Calculated properties

crystal & system & functional & remark & result \\
\hline
V_OH defect (one H inside an O vacancy) in a-In-Ga-Zn-O with In:Ga:Zn = 1:1:2 & Fermi level at the conduction band minimum, against ½O2 and ½H2 & HSE06 (relaxed in HSE06) & a learned potential made the glass; not checked against measurements & standard deviation over sites of the formation energy (charge +1) 0.36 eV \\
an O vacancy in amorphous In-Ga-Zn oxide (In:Ga:Zn = 1:1:4) & Fermi level at the conduction band minimum, against ½O2 & HSE06 & a learned potential made the glass; not checked against measurements & standard deviation over sites of the formation energy (charge +2) 0.64 eV \\
F_O in amorphous In-Zn oxide (In:Zn = 5:1) & Fermi level at the conduction band minimum, against ½F2 and ½O2 & DD-PBE0 & a learned potential made the glass; not checked against measurements; some sites trap no further electrons & standard deviation over sites of the formation energy (charge +1) 0.23 eV \\
F_O in amorphous In-Ga oxide (In:Ga = 3:1) & Fermi level at the conduction band minimum, against ½F2 and ½O2 & HSE06 (relaxed in HSE06) & a learned potential made the glass; not checked against measurements; some sites trap no further electrons & standard deviation over sites of the formation energy (charge +1) 0.40 eV \\
pair of H atoms in an O vacancy of amorphous InGaZnO$_4$ (cooling rate 3 K/ps) & Fermi level at the conduction band minimum, against ½O2 and ½H2 & DD-PBE0 & a learned potential made the glass; not checked against measurements & standard deviation over sites of the formation energy (charge +2) 0.46 eV; standard deviation over sites of the formation energy (charge 0) 0.48 eV \\
F_O in amorphous In-Ga oxide (In:Ga = 1:2) & Fermi level at the conduction band minimum, against ½F2 and ½O2 & DD-PBE0 & a learned potential made the glass; not checked against measurements; some sites trap no further electrons; some of its traps are shallow in r2SCAN, and may ionise in a larger cell & standard deviation over sites of the formation energy (charge -1) 0.67 eV \\
Cl at an interstitial site in amorphous In-Ga-Zn oxide (In:Ga:Zn = 3:2:1 at. ratio) & Fermi level at the conduction band minimum, against ½Cl2 & r²SCAN & a learned potential made the glass; not checked against measurements & standard deviation over sites of the formation energy (charge -1) 0.41 eV \\
Cl_O in amorphous In-Ga oxide (In:Ga = 2:1) & Fermi level at the conduction band minimum, against ½Cl2 and ½O2 & HISS & a learned potential made the glass; not checked against measurements; some sites trap no further electrons & standard deviation over sites of the formation energy (charge +1) 0.37 eV \\
F on O's site in amorphous Ga-Zn oxide (Ga:Zn = 1:5) & Fermi level at the conduction band minimum, against ½F2 and ½O2 & r²SCAN & a learned potential made the glass; not checked against measurements & standard deviation over sites of the formation energy (charge +1) 0.31 eV \\
an O vacancy in amorphous In2O3 & Fermi level at the conduction band minimum, against ½O2 & DD-PBE0 & a learned potential made the glass; not checked against measurements & standard deviation over sites of the formation energy (charge +2) 0.63 eV \\
an O vacancy holding two H in amorphous Ga-Zn oxide (Ga:Zn = 2:1) & Fermi level at the conduction band minimum, against ½O2 and ½H2 & HISS & a learned potential made the glass; not checked against measurements & standard deviation over sites of the formation energy (charge +2) 0.69 eV; standard deviation over sites of the formation energy (charge 0) 0.29 eV \\
substitutional fluorine impurity (F_O) in amorphous In-Ga-Zn-O of composition In:Ga:Zn = 1:2:1 & Fermi level at the conduction band minimum, against ½F2 and ½O2 & DD-PBE0 & a learned potential made the glass; not checked against measurements & standard deviation over sites of the formation energy (charge +1) 0.27 eV \\
N_O in amorphous In-Zn oxide (In:Zn = 1:2) & Fermi level at the conduction band minimum, against ½N2 and ½O2 & HSE06 (relaxed in HSE06) & a learned potential made the glass; not checked against measurements, and a related check on crystals missed & standard deviation over sites of the formation energy (charge +1) 0.36 eV; standard deviation over sites of the formation energy (charge 0) 0.17 eV; standard deviation over sites of the formation energy (charge -1) 0.28 eV \\
substitutional chlorine impurity (Cl_O) in amorphous In-Ga-Zn-O of composition In:Ga:Zn = 2:1:1 & Fermi level at the conduction band minimum, against ½Cl2 and ½O2 & DD-PBE0 & a learned potential made the glass; not checked against measurements; some of its traps are shallow in r2SCAN, and may ionise in a larger cell & standard deviation over sites of the formation energy (charge -1) 0.61 eV \\
two H trapped at one O vacancy in amorphous Ga$_2$O$_3$ & Fermi level at the conduction band minimum, against ½O2 and ½H2 & HISS & a learned potential made the glass; not checked against measurements & standard deviation over sites of the formation energy (charge +2) 0.35 eV; standard deviation over sites of the formation energy (charge 0) 0.34 eV \\
F on O's site in amorphous In-Zn oxide (In:Zn = 1:5) & Fermi level at the conduction band minimum, against ½F2 and ½O2 & DD-PBE0 & a learned potential made the glass; not checked against measurements & standard deviation over sites of the formation energy (charge +1) 0.34 eV \\